DFT results

La2Te5 (Cmcm), r2SCAN structure, axes a < c < b by r2SCAN meta-GGA (remark: without dispersion, so weakly bound layers or chains may lie too far apart) -> specific Sharvin conductance, (001) plane 0.415 ×10¹⁵ S/m², specific Sharvin conductance, (100) plane 0.414 ×10¹⁵ S/m², specific Sharvin conductance, (010) plane 0.00291 ×10¹⁵ S/m², specific Sharvin conductance, (110) plane 0.412 ×10¹⁵ S/m², specific Sharvin conductance, (101) plane 0.343 ×10¹⁵ S/m², specific Sharvin conductance, (011) plane 0.413 ×10¹⁵ S/m²
CaRhIn (Pnma), r2SCAN structure, axes b < a < c by DFT (PBEsol) -> specific Sharvin conductance, (001) plane 0.466 ×10¹⁵ S/m², specific Sharvin conductance, (100) plane 0.441 ×10¹⁵ S/m², specific Sharvin conductance, (010) plane 0.505 ×10¹⁵ S/m², specific Sharvin conductance, (110) plane 0.527 ×10¹⁵ S/m², specific Sharvin conductance, (101) plane 0.442 ×10¹⁵ S/m², specific Sharvin conductance, (011) plane 0.519 ×10¹⁵ S/m²
Y3In5 (Cmcm), r2SCAN structure, axes b < a < c by r2SCAN + SOC -> specific Sharvin conductance, (001) plane 0.320 ×10¹⁵ S/m², specific Sharvin conductance, (100) plane 0.341 ×10¹⁵ S/m², specific Sharvin conductance, (010) plane 0.263 ×10¹⁵ S/m², specific Sharvin conductance, (110) plane 0.297 ×10¹⁵ S/m², specific Sharvin conductance, (101) plane 0.322 ×10¹⁵ S/m², specific Sharvin conductance, (011) plane 0.297 ×10¹⁵ S/m²
Au, r2SCAN structure by DFT (PBEsol) -> specific Sharvin conductance, (001) plane 0.864 ×10¹⁵ S/m², specific Sharvin conductance, (110) plane 0.900 ×10¹⁵ S/m², specific Sharvin conductance, (111) plane 0.840 ×10¹⁵ S/m²
TiNiGe (Pnma), r2SCAN structure, axes b < a < c by HSE06 hybrid DFT (remark: its Fermi surface is small, so slight doping could change this greatly) -> specific Sharvin conductance, (111) plane 0.0555 ×10¹⁵ S/m²
TiCu2P (I41/amd), r2SCAN structure by r2SCAN meta-GGA -> specific Sharvin conductance, (001) plane 0.347 ×10¹⁵ S/m², specific Sharvin conductance, (100) plane 0.458 ×10¹⁵ S/m², specific Sharvin conductance, (110) plane 0.489 ×10¹⁵ S/m², specific Sharvin conductance, (101) plane 0.457 ×10¹⁵ S/m², specific Sharvin conductance, (111) plane 0.488 ×10¹⁵ S/m²
B33 HfPt (Cmcm), r2SCAN structure, axes a < c < b by r2SCAN + SOC (remark: the lattice has imaginary phonons at 295 K in one or more functionals) -> specific Sharvin conductance, (001) plane 0.356 ×10¹⁵ S/m², specific Sharvin conductance, (100) plane 0.500 ×10¹⁵ S/m², specific Sharvin conductance, (010) plane 0.352 ×10¹⁵ S/m², specific Sharvin conductance, (110) plane 0.491 ×10¹⁵ S/m², specific Sharvin conductance, (101) plane 0.485 ×10¹⁵ S/m², specific Sharvin conductance, (011) plane 0.356 ×10¹⁵ S/m²
D019 Al3Y (P63/mmc), r2SCAN structure by HSE06 hybrid DFT -> specific Sharvin conductance, (0001) plane 0.572 ×10¹⁵ S/m², specific Sharvin conductance, (10-10) plane 0.311 ×10¹⁵ S/m², specific Sharvin conductance, (11-20) plane 0.319 ×10¹⁵ S/m², specific Sharvin conductance, (10-11) plane 0.490 ×10¹⁵ S/m²
ZrCuGe (Pnma), r2SCAN structure, axes b < a < c by r2SCAN meta-GGA -> specific Sharvin conductance, (111) plane 0.359 ×10¹⁵ S/m²
YCoGa5 (P4/mmm), r2SCAN structure by LAK -> specific Sharvin conductance, (001) plane 0.276 ×10¹⁵ S/m², specific Sharvin conductance, (100) plane 0.462 ×10¹⁵ S/m², specific Sharvin conductance, (110) plane 0.491 ×10¹⁵ S/m², specific Sharvin conductance, (101) plane 0.427 ×10¹⁵ S/m², specific Sharvin conductance, (111) plane 0.463 ×10¹⁵ S/m²
ZrCuGeAs (P4/nmm), r2SCAN structure by r2SCAN + SOC -> specific Sharvin conductance, (001) plane 0.110 ×10¹⁵ S/m², specific Sharvin conductance, (100) plane 0.245 ×10¹⁵ S/m², specific Sharvin conductance, (110) plane 0.211 ×10¹⁵ S/m², specific Sharvin conductance, (101) plane 0.233 ×10¹⁵ S/m², specific Sharvin conductance, (111) plane 0.207 ×10¹⁵ S/m²
HfRhSn (P-62c), r2SCAN structure by r2SCAN + SOC -> specific Sharvin conductance, (0001) plane 0.332 ×10¹⁵ S/m², specific Sharvin conductance, (10-10) plane 0.115 ×10¹⁵ S/m², specific Sharvin conductance, (11-20) plane 0.118 ×10¹⁵ S/m², specific Sharvin conductance, (10-11) plane 0.235 ×10¹⁵ S/m²
Cu2Cd Laves phase (P63/mmc) by r2SCAN + SOC (remark: not checked against measurements) -> specific Sharvin conductance, (0001) plane 0.697 ×10¹⁵ S/m², specific Sharvin conductance, (10-10) plane 0.800 ×10¹⁵ S/m², specific Sharvin conductance, (11-20) plane 0.827 ×10¹⁵ S/m², specific Sharvin conductance, (10-11) plane 0.789 ×10¹⁵ S/m², direction-averaged specific Sharvin conductance 0.787 ×10¹⁵ S/m²
CsHg2 (Imma), r2SCAN structure, axes a < b < c by LAK -> specific Sharvin conductance, (111) plane 0.282 ×10¹⁵ S/m²
Ti3Pt5 (Ibam), r2SCAN structure, axes a < c < b by DFT (PBEsol) -> specific Sharvin conductance, (111) plane 0.382 ×10¹⁵ S/m²
BaIn2 (Imma), r2SCAN structure, axes a < b < c by LAK -> specific Sharvin conductance, (111) plane 0.122 ×10¹⁵ S/m²
Lu2Au2In (P4/mbm), r2SCAN structure by HSE06 hybrid DFT -> specific Sharvin conductance, (001) plane 0.647 ×10¹⁵ S/m², specific Sharvin conductance, (100) plane 0.296 ×10¹⁵ S/m², specific Sharvin conductance, (110) plane 0.284 ×10¹⁵ S/m², specific Sharvin conductance, (101) plane 0.617 ×10¹⁵ S/m², specific Sharvin conductance, (111) plane 0.594 ×10¹⁵ S/m²
Hf2Ni3Si4 (Cmce), r2SCAN structure, axes a < c < b by LAK -> specific Sharvin conductance, (111) plane 0.415 ×10¹⁵ S/m²
Pb (Fm-3m) by r2SCAN + SOC (remark: not checked against measurements; the lattice has imaginary phonons at 295 K in one or more functionals) -> specific Sharvin conductance, (001) plane 0.912 ×10¹⁵ S/m², specific Sharvin conductance, (110) plane 0.824 ×10¹⁵ S/m², specific Sharvin conductance, (111) plane 0.870 ×10¹⁵ S/m², direction-averaged specific Sharvin conductance 0.869 ×10¹⁵ S/m²
ZrNiSb (Pnma), r2SCAN structure, axes b < a < c by r2SCAN + SOC -> specific Sharvin conductance, (111) plane 0.338 ×10¹⁵ S/m²
tetragonal Mo5Si3 by DFT (PBEsol) (remark: not checked against measurements) -> specific Sharvin conductance, (001) plane 0.454 ×10¹⁵ S/m², specific Sharvin conductance, (100) plane 0.503 ×10¹⁵ S/m², specific Sharvin conductance, (110) plane 0.473 ×10¹⁵ S/m², specific Sharvin conductance, (101) plane 0.467 ×10¹⁵ S/m², specific Sharvin conductance, (111) plane 0.474 ×10¹⁵ S/m², direction-averaged specific Sharvin conductance 0.484 ×10¹⁵ S/m²
CaPd5 (P6/mmm) by RPBE (remark: not checked against measurements) -> specific Sharvin conductance, (0001) plane 0.865 ×10¹⁵ S/m², specific Sharvin conductance, (10-10) plane 0.593 ×10¹⁵ S/m², specific Sharvin conductance, (11-20) plane 0.608 ×10¹⁵ S/m², specific Sharvin conductance, (10-11) plane 0.834 ×10¹⁵ S/m², direction-averaged specific Sharvin conductance 0.753 ×10¹⁵ S/m²
RbAgF3 (I4/mcm), r2SCAN structure by r2SCAN meta-GGA -> specific Sharvin conductance, (001) plane 0.269 ×10¹⁵ S/m², specific Sharvin conductance, (100) plane 0.192 ×10¹⁵ S/m², specific Sharvin conductance, (110) plane 0.177 ×10¹⁵ S/m², specific Sharvin conductance, (101) plane 0.230 ×10¹⁵ S/m², specific Sharvin conductance, (111) plane 0.216 ×10¹⁵ S/m²
Mn5Si3-type Ti5Si3, r2SCAN structure by DFT (PBEsol) -> specific Sharvin conductance, (0001) plane 0.396 ×10¹⁵ S/m², specific Sharvin conductance, (10-10) plane 0.288 ×10¹⁵ S/m², specific Sharvin conductance, (11-20) plane 0.287 ×10¹⁵ S/m², specific Sharvin conductance, (10-11) plane 0.377 ×10¹⁵ S/m²